HSE run on 4H-SiC, Ru-on-C substitution, 4H, C(k) site, neutral charge state (remark: from a small supercell, whose images affect the defect strongly; rough, as it relaxed to another structure than r2SCAN's; that move may be an artifact of one k-point) finished: on-site force constant of Ru along the softest direction = 23.7 eV/Å², Ru self-force constant in the principal direction of intermediate stiffness = 23.7 eV/Å², maximum principal value of the onsite force-constant tensor Φ_ii of the ruthenium atom = 31.1 eV/Å²
r²SCAN run on diamond cubic Si in Fd-3m, Ru substitutional, neutral charge state finished: Ru self-force constant (same in all directions) = 17.5 eV/Å²
GGA-PBEsol run on zinc-blende AlAs in F-43m, Ru on Al's site, charge +1 finished: Ru self-force constant (same in all directions) = 16.3 eV/Å²
HSE run on zinc-blende Ge0.5Si0.5, Ru-on-Ge substitution, ordered model, charge q = 0 (remark: from a small supercell, whose images affect the defect strongly) finished: Ru self-force constant (same in all directions) = 17.5 eV/Å²